First-principles data

r²SCAN+rVV10 run on wurtzite GaN with La on 8.33% of the cation sites, (0001) film at +3% biaxial strain, one quasi-random Ga44La4N48 cell (remark: this method missed its lab check) finished: optical dielectric constant normal to the c-axis = 6.09, ε∞ parallel to c = 6.00
hybrid DFT (HSE06) run on InGaZnO4 [P2/m], interstitial N, Ga and Zn ordered in rows, charge +2, spin 1/2, about Cs symmetry, nucleus: Zn with 3 O at 1.94 to 1.96 Å, 2.99 Å from the atom with the most spin, mean of 2 alike (remark: the isotropic part lacks core polarization) finished: zinc-67 hyperfine interaction along the principal axis of weakest coupling = 5.08 MHz, ⁶⁷Zn HFC tensor eigenvalue of intermediate magnitude = 5.20 MHz, largest-magnitude principal value of the ⁶⁷Zn hyperfine tensor = 6.65 MHz
DFT-PBEsol run on the Σ9 (114)[1-10] symmetric tilt grain boundary in bcc Mo (remark: the same calculation in r2SCAN missed its lab check) finished: interfacial energy of the grain boundary = 2.046 J/m²
ωB97M-V/SMD//B3LYP-D4 run on reaction of NH2OH with SiF2(OH)(OSiH3) in water to give SiF2(OH)(ONH2) and SiH3(OH), 1 M undissociated species in pure water, implicit solvent only (remark: checked against only a few measurements) finished: ΔG at 25 °C = 20.2 kJ mol⁻¹, ΔE_elec of reaction = 22.6 kJ mol⁻¹
r²SCAN + transition-state theory with r²SCAN vibrations run on orthorhombic Al2Ti [Cmmm], Ti-rich by 0.2 at.%, lattice parameter a smaller than b (remark: this method missed its lab check on diffusion in compounds; uses lower magnetic states in which it wasn't relaxed; a lower path may exist) finished: local Arrhenius slope −kB ∂ln D/∂(1/T) at 300 °C for net-transport, non-tracer D of whole formula units along b = 3.27 eV, common logarithm of the b-axis net-transport diffusivity (not the tracer value) of whole formula units in cm²/s at 100 °C = -47.2, common logarithm of the b-axis net-transport diffusivity (not the tracer value) of whole formula units in cm²/s at 300 °C = -31.7, common logarithm of the b-axis net-transport diffusivity (not the tracer value) of whole formula units in cm²/s at 400 °C = -27.5, Arrhenius prefactor for net mass transport of formula units along [010], non-tracer diffusivity = 0.001 cm²/s, ΔV* of the net-transport diffusivity of whole formula units (not tracer), along b = 0.86 atomic volumes
DFT (r2SCAN) run on N occupying the oxygen site in amorphous 1:1:4 In-Ga-Zn oxide, total charge 0, r(N–Ga) = 1.87 Å, r(N–Zn) = 1.89 Å and 1.93 Å (remark: a learned potential made the glass) finished: Bader charge q_Bader of that N = -1.15 e
ωB97M-V/SMD//B3LYP-D4 with no outer waters run on [In(C3H3NS)(H2O)5]3+ cation in aqueous media, octahedral, singlet, ligand bound by 1 ring N; ligand, in any protonation state: thiazole finished: intrinsic atomic orbital partial charge on indium = 1.71 e, intrinsic atomic orbital charge on the thiazole ligand = 0.31 e, average H2O ligand charge (IAO) = 0.20 e, maximum hydrogen IAO charge = 0.449 e
DFT (r2SCAN) run on wurtzite AlN [P63mc], defect pair of an Al vacancy and substitutional La on the Al site, in the lowest-energy configuration along its migration path (remark: not checked against measurements) finished: relaxation volume for q = -3, EF at the VBM = 19.9 Å^3, relaxation volume (charge state -3, electron reservoir at the CBM) = -0.4 Å^3
PBEsol ΔSCF on r²SCAN geometries run on 4H-SiC [P63mc], B on C's site next to interstitial H, 4H polytype, charge 0, on the C site with 4 Si at 1.89 Å, atom: C with 4 Si at 1.87 to 1.89 Å, 3.1 Å from the defect (remark: such values missed their lab check) finished: C 1s core-level shift relative to the same site in the perfect crystal = -0.07 eV, C 1s XPS chemical shift vs. the mean of all carbon sites in the defect-free crystal = -0.05 eV
rev-vdW-DF2 run on solid Sn(C7H11N2)2 (C7H11N2 has SMILES CN(C)Cc1ccc[n-]1), 4 formula units per primitive cell of the P21/c molecular crystal finished: average Sn–N bond length = 2.384 Å, min. intermol. C-H dist. = 2.72 Å, intermolecular d_min(C···C) = 3.36 Å, intermolecular d_min(H···H) = 2.23 Å, min. intermol. Sn-C dist. = 3.84 Å
hybrid DFT (HSE06) run on bromine atom replacing tellurium in a free-standing GaTe monolayer (remark: such sites, shapes and spins missed their lab check) finished: μ_spin, net, at charge +1 = 0.0 μB, dNN(Br–Ga), q = +1 = 2.71 Å, Bader (QTAIM) charge of the Br atom, q = +1 = -0.58 e, μ_spin, net, at charge 0 = 1 μB, dNN(Br–Ga), q = 0 = 2.56 Å, Bader (QTAIM) charge of the Br atom, q = 0 = -0.58 e
DFT-PBEsol run on Co [P63/mmc], free-standing 0.4 nm thick (0001) film, 2 atomic layers finished: relaxed interlayer distance between layers 1 and 2 from the top = 1.887 Å
DFT (r2SCAN) run on a-In-Ga-O (cation ratio In:Ga = 1:5), Ga atom (bonded to 6 O; 3.74 Å from the defect) at interstitial H (charge -1; as H on metal; nearest metals Ga at 1.7 Å, In at 2.0 Å, Ga at 3.1 Å, Ga at 3.2 Å and Ga at 3.2 Å) (remark: not checked against measurements; a learned potential made the glass; usually not the lowest form at this charge; includes a lasting rearrangement of the glass; without the cell's charged background, about 0.2 eV higher per unit of positive charge; with the core hole its sign may differ) finished: initial-state gallium 1s core-electron binding energy minus its mean value in the film without defects = -0.06 eV, initial-state contribution to the Ga 1s binding energy shift, referenced to the same atom with no defect present = 0.01 eV
HISS run on (O2)_i in amorphous In–Ga–Zn–O (In:Ga:Zn = 3:1:1) (remark: a learned potential made the glass; not checked against measurements, and a related check on crystals missed) finished: standard deviation of the (0/-2) charge transition level across sites adjacent to voids = 0.22 eV, standard deviation of the (0/-1) charge transition level across sites adjacent to voids = 0.34 eV, standard deviation of the (-1/-2) charge transition level across sites adjacent to voids = 0.23 eV
DFT-PBEsol run on tetragonal MoSi2 [I4/mmm], phosphorus atoms randomly occupying silicon lattice sites, 3.2 defects per 100 lattice sites, i.e. 5% of the Si sublattice finished: density of states at the Fermi level = 0.15 states/(eV atom)
HSE06 on r²SCAN+rVV10 geometries run on Hf0.5Zr0.5O2:Ga (Pca2₁, 6.25% cation-site substitution, 1.56% of O sites vacant for charge balance), (111) layer under equibiaxial strain of +1%, one Hf15Zr15Ga2O63 special quasi-random cell, domain-wall-free switching through Pbcm with oxygen displaced across the cation layers (remark: not checked against measurements) finished: transition-state energy for polarization switching, relative to the initial polar state = 178.4 meV per formula unit